DFT results

[PBEsol ΔSCF on r²SCAN geometries] β-gallia [C2/m, #12], Sr on the Ga site (Sr_Ga), charge -1, on the Ga site with 6 O at 1.94 to 2.07 Å, atom: Ga with 4 O at 1.78 to 1.86 Å, 3.4 Å from the defect (remark: such values missed their lab check, which had only other elements): Ga 2p XPS chemical shift vs. the equivalent site in the defect-free crystal = -0.48 eV, Ga 2p XPS chemical shift vs. the mean of all gallium sites in the defect-free crystal = -0.42 eV
[PBEsol ΔSCF on r²SCAN geometries] indium gallium zinc oxide (InGaZnO4) [P2/m, #10], Al–vacancy defect pair (Al_Ga–V_O), Ga and Zn ordered in rows, charge 0, on the O site with 2 Ga at 1.88 to 2.15 Å and 2 Zn at 1.97 Å, atom: Ga with 4 O at 1.95 to 2.23 Å, 1.6 Å from the defect (remark: such values missed their lab check, which had only other elements): ΔEB(Ga 2p) relative to the perfect crystal = -0.31 eV